Computed values

With r2SCAN+rVV10, we obtain for Nd1 Sb2 (space group Cmce) a shear elastic modulus of 33 GPa and an elastic modulus (E) of 85 GPa.
Calculations on Cu1 Mg6 Rh5 (space group Immm) with DFT-r2SCAN yield a shear elastic modulus of 59 GPa and an elastic modulus (E) of 153 GPa.